Calculated properties

We ran DFT (PBEsol) on the band of the antisymmetric Ta-O stretch of OH bonded to Ta (mixed with the bend of OH bonded to Ta; one mode per cell) at the reacting site before the step Ta-O-H* + HfCl4 → Ta-O-HfCl3* + HCl (earlier: TaCl5 binds at O-H and loses Cl as HCl, then H2O replaces the grafted group's Cl with OH, releasing HCl (four times)) on α-cristobalite SiO2(101) surface with 4.9 single silanol groups per nm² (cell area 1.6 nm²) and found that its average interatomic distance in the bonds that stretch is 1.997 Å.